Computed values

CoAgCu2 in Pmm2; DFT-HSE06; magnetic moment 0.50 μB/atom
ordered Mg0.25Cd0.25Zn0.5O in Pm; MACE-MPA-0 (machine-learned potential); lowest optical phonon at the zone centre (negative if imaginary) 67.85 cm⁻¹
C6H2B2Cl2S4 in P-1, at 2 GPa; mTASK (remark: doubtful); electron effective mass 1.52 m_e
HfO2 in Pa-3, on the lattice of PtO2; DFT-r2SCAN; electron effective mass 0.58 m_e
In4Al2NAs5 in P3m1; PET-OMat-S+D3(BJ) (machine-learned potential); volume 24.2 Å³/atom
V2Mo in P63/mmc, on the lattice of Fe2Mo; DFT (LDA) (remark: doubtful: the average over energy may be far from the value at the Fermi level itself, and can even change the other way); density of states within about 0.4 eV of the Fermi level 0.990 states/eV per atom
Y2ScNi9 in R-3m; PBEsol+DMFT; theoretical band gap 0.00 eV
ordered Sn0.2Ge0.7Si0.1 in Cm; DFT-r2SCAN; formation energy 0.04 eV/atom